Calculated properties

Calculations on an unsupported (-111) nanosheet comprising 5 cationic layers of m-Hf0.5Zr0.5O2 (P21/c) (Hf and Zr in alternate planes, with 6 H2O taken up on each face per 44 Å² cell) with r²SCAN+rVV10 (remark: not checked against measurements; some molecules are loosely bound and turn easily; sensitive to the arrangement of H) yield an average cation–OH bond length for OH coordinated to 2 cations on the lower-vacuum-level face of 2.20 Å, an average partial charge (Bader) on OH attached to 2 cations on the face where the vacuum level is lower of -0.70 e, a mean Bader charge of H2O bound to no cations (at the face with the lower vacuum level) of -0.01 e, a mean bond length of H2O with 1 nearest-neighbour cation at the face of lower vacuum energy of 2.26 Å and a ⟨q_Bader⟩ for H2O coordinated by 1 cation on the lower-E_vac surface of 0.01 e.